ωB97X-D3(BJ) run on gaseous V(vinyl)4⁺, triplet, rearranged, cation of: tetravinylvanadium finished: Hirshfeld charge on V = 0.31 e, spin population (Hirshfeld) of the vanadium atom = 1.67